DFT results

r²SCAN+rVV10//rev-vdW-DF2 predicts that the elementary step (CH3)3CNH2* + * → CH3C(CH2)(CH3)NH2* + H* on Ir(111) (remark: not checked against measurements) has a reaction energy E_rxn, non-interacting separate adsorbates of -0.35 eV.